DFT results

Compound & Symmetry & Case & Method & Remark & Result \\
\hline
the reaction Al(CH3)2(Cp)* → Al(CH3)2* + (Cp)* on Al/Rh-terminated RhAl(110) & - & - & harmonic transition-state theory on r2SCAN+rVV10//rev-vdW-DF2 & the same calculation in rev-vdW-DF2 missed its lab check on barriers; an adsorbate's ring lies on the surface, and has nearly left its metal; only an estimate, as no saddle converged & lg(k$_{fwd}$/s⁻¹) at 200 °C 9.3; lg(k$_{fwd}$/s⁻¹) at 300 °C 10.1; lg(k$_{fwd}$/s⁻¹) at 400 °C 10.7 \\
slab of GaN(0001) passivated with NH$_2$ on ¾ of its uppermost Ga atoms and NH$_3$ on the remaining ¼, at an added HCl coverage of 5.7 per nm² & - & removal of one surface atom as GaCl3(g), cell area 1.05 nm² & r2SCAN+rVV10 & not checked against measurements; a rebuilt layer, which a real surface needn't reach; an upper bound; the polar slab has an unscreened field & removal energy at the easiest site found, with any ligands taken from the surface 3.99 eV \\
N_O near the Al$_2$O$_3$/Al$_{0.25}$Ga$_{0.75}$N(0001) interface & - & 2.8 Å into the amorphous Al2O3 from interface 1, the Ga face, (0001), of Al0.25Ga0.75N against Al2O3, at a site bonded to 4 Al, Fermi level at the VBM of Al0.25Ga0.75N, against N2 molecules and O2 molecules & DFT (r2SCAN) & one site in one model; not checked against measurements & E$_f$ (q = +3) 4.04 eV; E$_f$ (q = +2) 3.96 eV; E$_f$ (q = 0) 5.62 eV; E$_f$ (q = -1) 5.98 eV \\
aqueous cleavage of the Si-H bond of Si-H on the dimer of a nine-atom cage cut from Si(100) and capped with H (a cluster model of silicon) by OH⁻ with N(CH3)4⁺ & - & microsolvated by 3 additional H2O, c(preassociated etchant) = 1 mol/L, associative path & r2SCAN-D4/SMD//B3LYP-D4 & this method missed its lab check; the change with temperature is unreliable & log₁₀(k$_{TST}$/s⁻¹) per bond (80 °C, [preassociated etchant] = 1 M) 3.5 \\
O vacancy near the amorphous SiO$_2$/β-Ga$_2$O$_3$($\bar{2}$01) interface & - & 5.1 Å into the amorphous SiO2 from interface 1, total charge +1, reaction: Si-H-Si → Si-Si + H on a nearby anion & r2SCAN + transition-state theory with a kT/h prefactor & one path at one site in one model; not checked against measurements & log10 of the ZPE-corrected forward rate constant in s⁻¹ at 125 °C -16.9; log10 of the ZPE-corrected forward rate constant in s⁻¹ at 400 °C -4.5 \\
the reaction MoO2Cl2* + SiI3* → MoO2Cl* + SiClI3* on Si-terminated Mo5Si3(110) & - & - & harmonic transition-state theory on rev-vdW-DF2 & this method missed its lab check on barriers; close to its periodic image, so may depend on the cell's size; the barrier may be far too high, as the top wasn't joined to the reactant; no saddle, as the path falls straight to the products & log10 of the forward rate constant in site⁻¹ s⁻¹ at 200 °C and unit coverages 8.6; log10 of the forward rate constant in site⁻¹ s⁻¹ at 300 °C and unit coverages 9.6; log10 of the forward rate constant in site⁻¹ s⁻¹ at 400 °C and unit coverages 10.3; log₁₀(k_−1/s⁻¹), reverse step, per site with θ = 1 for each reacting adsorbate, T = 300 °C 5.3 \\
clean rutile TiO$_2$ (110) surface & - & ordered monolayer of the carboxylic acid C12H24O3 (R-COOH → RCOO* + H*, R = 11-hydroxyundecyl, H* on a surface anion), molecular coverage 3.49 nm⁻², 2 per periodic cell & BEEF-vdW on rev-vdW-DF2 geometries & not checked against measurements; sensitive to the slab's thickness & monolayer formation energy per molecule from the uncoated substrate and the vapor (negative values favorable) -1.98 eV \\
Ni(CH$_2$CHCH$_2$)$_2$ + SiCl(CH$_3$)$_3$ → Ni(CH$_2$CHCH$_2$)Cl + Si(CH$_2$CHCH$_2$)(CH$_3$)$_3$ ligand-exchange transition state in the gas phase & - & on the singlet surface & ωB97X-D3(BJ) & - & distance between the Ni and C atoms of the bond being broken 1.95 Å; order of the breaking nickel-carbon bond from Mayer analysis 1.02; distance between the Si and Cl atoms of the bond being broken 2.28 Å; order of the breaking silicon-chlorine bond from Mayer analysis 0.65; r(Ni–Cl) for the bond being formed 2.21 Å; Mayer bond index for the forming Ni-Cl bond 0.55 \\
Al & Fm$\bar{3}$m & random distribution of Mo on the Al sublattice, 5.8 defects per 100 lattice sites & DFT (PBEsol) & - & typical Mo–Mo NN distance 3.55 Å; typical d$_{NN}$(Mo→Al) 2.70 Å; typical Al–Al NN distance 2.77 Å \\
AlAs & - & H–O defect pair ($\mathrm{H_{i}}$–$\mathrm{O_{As}}$), charge 0, atom: Al with 1 H at 1.87 Å, 1 O at 1.96 Å and 3 As at 2.55 to 2.59 Å, 1.9 Å from the defect & HSE06 ΔSCF on r2SCAN geometries & such values missed their lab check, which had only other elements; one k-point can split like atoms by about 0.3 eV & Al 2p binding energy shift with respect to the pristine bulk 1.00 eV \\
4H-SiC & - & Mo-for-Si substitution (MoSi), 4H polytype, charge 0, spin 1, on the quasi-cubic site of Si, about C3v symmetry, nucleus: Si with 4 C at 1.87 to 1.90 Å, 3.04 Å from the atom with the most spin, mean of 3 alike & PBEsol on HSE06 geometries & the isotropic part lacks core polarization & isotropic hyperfine interaction with the ²⁹Si nucleus -32.0 MHz; ²⁹Si anisotropic HFCC A$_{aniso}$ (A∥ = A$_{iso}$ + 2A_aniso) -1.44 MHz \\
the product complex of the gas-phase protolysis RuCp2 + CH3C(O)OH → Ru(CH3C(O)O)Cp + CpH & - & singlet & PW6B95-D3(BJ)//ωB97X-D3(BJ) & not checked against measurements & relative enthalpy ΔH at 298 K (isolated reactants taken as zero) 101.6 kJ mol⁻¹ \\
C on Si's site near the interface of SiO2 on the polar faces of 4H-SiC (model 3) & - & 4.1 Å into the amorphous SiO2 from interface 1, the Si face, (0001), of 4H-SiC against SiO2, at a site bonded to 4 O & HISS & one site in one model; shallow levels aren't counted; includes a wider rearrangement of the stack & stable net charge throughout the forbidden gap of the 4H polytype of SiC 0.00 e \\
Mo(PF$_3$)$_5$ on Mo(110) with 3.4 preadsorbed I atoms per nm² & - & A = 1.75 nm² & rev-vdW-DF2 & this method missed its lab check on clean surfaces; an adsorbed state may be short-lived & E$_f$ (vs. Mo(s), HF(g), PH$_3$(g), H$_2$(g)) -11.10 eV \\
Ru & P63/mmc & in biaxial tension in (11-20), equal strains in the plane, free along its normal & DFT (r2SCAN) & - & small-strain biaxial modulus 708 GPa \\
an O vacancy with added 2 H near the interface of amorphous La2O3 on amorphous HfO2 & - & 0.5 Å into the amorphous HfO2 from interface 1 & DFT (r2SCAN) & one site in one model; shallow levels aren't counted; the passivant doesn't stay bonded at the defect; includes a wider rearrangement of the stack; its depth differs with its charge & stable charge state q at E$_F$ = E$_V$ (amorphous La$_2$O$_3$) 4 e; stable charge state at the CBM of amorphous La$_2$O$_3$ -2 e \\
amorphous SiO$_2$ surface model (OH coverage = 4.1 nm⁻²) & - & band of the bend of OH bonded to Si (mixed with the Si-O stretch of OH bonded to Si; the lower in wavenumber of 2 such; one mode per cell) at the reacting site after the step O-H* + SiMe3(NMe2) → O-SiMe2(NMe2)* + CH4, simulation cell of 1.5 nm² & DFT (PBEsol) & such values missed their lab check in r2SCAN+rVV10; one small patch, and a learned potential made the glass; the product may have lower forms & ω$_{harm}$ 1087 cm^-1 \\
reaction Ir(EtCp)(cod)* → Ir(cyclo[C(CHCH3)CHCHCHCH])(cod)* + H* on Ir(211) & - & cod: 1,5-cyclooctadiene & harmonic transition-state theory on r2SCAN+rVV10//rev-vdW-DF2 & the same calculation in rev-vdW-DF2 missed its lab check on barriers; an adsorbate's ring lies on the surface, and has nearly left its metal & lg(k$_{fwd}$/s⁻¹) at 200 °C 6.8; lg(k$_{fwd}$/s⁻¹) at 300 °C 8.0; lg(k$_{fwd}$/s⁻¹) at 400 °C 8.8; log₁₀(k_−1/s⁻¹), reverse step, per site with θ = 1 for each reacting adsorbate, T = 300 °C -3.8 \\
atomic boron adsorbed as a layer on Rh(100) & - & A = 1.16 nm² & r2SCAN+rVV10//rev-vdW-DF2 & the surface itself rearranges; may be far too high, as forms that rebuild the surface were set aside; the thin slab's top layer has slid & E$_f$ per adsorbate at 16.3 nm⁻² (average, referenced to BH$_3$(g) and H$_2$(g)) -2.07 eV; E$_f$ per adsorbate at 19.8 nm⁻² (average, referenced to BH$_3$(g) and H$_2$(g)) -1.99 eV; E$_f$ per adsorbate at 20.7 nm⁻² (average, referenced to BH$_3$(g) and H$_2$(g)) -1.94 eV \\
amorphous InGaZnO_x (In/Ga/Zn molar ratio 2/1/1) & - & In atom (neighbours O at 2.15, 2.15, 2.18, 2.25 and 2.39 Å; H at 1.84 Å; nearest metal Zn at 3.22 Å; 1.84 Å from the defect) at interstitial H (charge -1; as H on metal; nearest metals In at 1.8 Å, Ga at 1.9 Å, Ga at 2.7 Å, Ga at 3.2 Å and In at 3.2 Å) & HSE06 ΔSCF on r2SCAN geometries & not checked against measurements; a learned potential made the glass; the structure isn't a minimum in HSE06; usually not the lowest form at this charge; includes a lasting rearrangement of the glass; without the cell's charged background, about 0.2 eV higher per unit of positive charge & ΔE$_B$(In 3d) with respect to the pristine-film In average -0.01 eV \\
the reaction SiCl2* → SiCl* + Cl* on Si-terminated Mo3Si(110) precovered with 14.8 F per nm² & - & 1.35 nm² cell & r2SCAN+rVV10//rev-vdW-DF2 & the same calculation in rev-vdW-DF2 missed its lab check on clean surfaces' barriers; the surface itself rearranges; the layer rearranges into a lower form than its reference; the layer has a lower arrangement that the search missed; the barrier may be too high, as the path starts above the reactants' lowest state; counts from the reactant's rearranged layer; the top may be too high, as its layer is in a higher form than the reactant's; may include a further rebuilding of the surface; only an estimate, as no saddle converged & forward barrier E$_a$,fwd, referenced to the adsorbed reactant 1.08 eV \\
amorphous Ga2O3 & - & O atom (bonded to 3 Ga; 3.46 Å from the defect) at interstitial H (charge +1; as a hydroxyl; nearest metals Ga at 2.4 Å, Ga at 2.5 Å, Ga at 3.0 Å, Ga at 3.1 Å and Ga at 3.2 Å) & DFT (r2SCAN) & such values missed their lab check; a learned potential made the glass & C_Q(¹⁷O) 4.97 MHz; asymmetry parameter η of the electric field gradient tensor 0.28 \\
the reaction Al(C2H5)2(Cp)* → Al(C2H5)2* + (Cp)* on Al-terminated Ni2Al3(10-11) & - & - & optB88-vdW//rev-vdW-DF2 & this method puts whole depositions too far uphill; an adsorbate's ring lies on the surface, and has nearly left its metal & reaction energy at infinite separation of the adsorbed species -0.45 eV \\
decomposition of the HCl adsorbate to Cl and H adatoms on mixed Al/Ru-terminated RuAl(110) & - & - & r2SCAN+rVV10//rev-vdW-DF2 & the same calculation in rev-vdW-DF2 missed its lab check; the saddle is mainly another motion than the bond's breaking; the slab's lower magnetic state isn't used & forward barrier E$_a$,fwd, referenced to the adsorbed reactant 0.03 eV; E$_a$,app (from the gas-phase reactant) -0.47 eV \\
vitreous CaMgSi$_2$O$_6$ & - & one H2 molecule, at one cell's bottleneck, in a ring of 2 Mg, 3 Si and 5 O atoms, centred 2.01 Å from the nearest atom of the undisturbed glass, closest contact H to O 2.16 Å & transition-state theory on r2SCAN+rVV10 & not checked against measurements; a learned potential made the glass; one of the path's saddles is unconfirmed, so the barrier may be too low; uncertain by an order of magnitude or more; a real film may be far more permeable & base-10 logarithm of the gas permeability of that cell in mol/(m·s·Pa) at 25 °C in the dilute limit -27.8; base-10 logarithm of the gas permeability of that cell in mol/(m·s·Pa) at 200 °C in the dilute limit -22.3; base-10 logarithm of the gas permeability of that cell in mol/(m·s·Pa) at 400 °C in the dilute limit -19.4; base-10 logarithm of the gas permeability of that cell in mol/(m·s·Pa) at 900 °C in the dilute limit -16.5 \\
adsorbed atomic Cl on Si-terminated, (112)-oriented tetragonal WSi$_2$ predosed with O to a coverage of 2.4 × 10¹⁴ atoms/cm² & - & A = 1.24 nm² & rev-vdW-DF2 & this method missed its lab check on clean surfaces; the surface itself rearranges; the layer has a lower arrangement that the search missed & E$_{ads}$ (negative if bound) -3.88 eV; change in E$_{ads}$ with respect to the pristine surface (positive = less strongly bound) -0.07 eV \\
HOCl oxidation of the Si–H bond of the Si model cluster Si(SiH$_3$)$_3$–H in water & - & oxidation in a single elementary step, 1 molar etchant, 3 more waters included explicitly & ωB97M-V/SMD//B3LYP-D4 & this method missed its lab check; only the oxidant's O transfer was searched, and its Cl transfer may be much faster & gas-phase electronic contribution to the activation free energy at 25 °C 142.9 kJ mol⁻¹; ΔΔG‡_solv (continuum model, 25 °C) -45.8 kJ mol⁻¹; ZPE correction to the activation free energy at 25 °C -4.5 kJ mol⁻¹ \\
precursor complex in the gas-phase ligand metathesis of RuHF$_4$ with BH$_3$ giving RuH$_2$F$_3$ and BH$_2$F & - & quartet spin state & ωB97M-V//ωB97X-D3(BJ) & not checked against measurements & relative enthalpy ΔH at 298 K (isolated reactants taken as zero) -53.5 kJ mol⁻¹ \\
hydroxylated monoclinic HfO2(-111), with 2.3 terminal OH and 2.3 bridging OH per nm² & - & C atom (in C6H18N3Zr; bonded to 3 H and N; one of 6 alike) of reacted Zr(NMe2)4 (split into C6H18N3Zr (on Hf and O) and C2H7N (with H from the slab, with no bond to the surface)), coverage 0.76 per nm² & HSE06 ΔSCF on r2SCAN+rVV10 geometries & not checked against measurements; other products may be lower & C 1s CLS relative to gas-phase Zr(NMe2)4 reference (C bonded to 3 H and N, mean over 8 atoms) -0.16 eV \\
amorphous InGaZnO4 with 6.9 OH per nm² & - & band of the Mo-O stretch of O bonded to Mo (one mode per cell) at the reacting site after the step O-MoO2Cl* + H2O → O-MoO2(OH)* + HCl (earlier: MoO2Cl2 binds at O-H and loses Cl as HCl), 1.2 nm² cell & DFT (PBEsol) & not checked against measurements; one small patch, and a learned potential made the glass; the product may have lower forms & absolute IR intensity A per cell (E-field perpendicular to the surface) 35 km/mol \\
an extra Co atom in amorphous SiO2 of ordinary density, built by bond switching & - & mean over cells' lowest sites & PBEsol on r2SCAN geometries & not checked against measurements; the glass is a bond-switching model; charge or spin leaves the guest in some cells; inside a band & (3+/2+) CTL above the VBM -1.35 eV \\
Cu substituting for Ru at the coincidence interface of RuAl(110) with Ti(0001) & - & one solute atom per 1.26 nm², matched at 10:18 surface cells, rotated by 5.3°, Ti strained by -2.2% and -4.2% & RPBE & the same calculation in r2SCAN missed its lab check; an idealized interface, with no sites tried inside the Ti; the conductor would break within itself first & Rice-Wang ΔW$_{sep}$ per solute, solute retained on the cleaved RuAl surface (< 0 embrittling) -0.63 eV \\